Simulation summary

When the YRhBi₂(100) surface in P4/nmm, no. 129 (11.3 Å film) is calculated with PBEsol (remark: doubtful), the density of states within about 0.2 eV of the Fermi level is 0.605 states/eV per atom.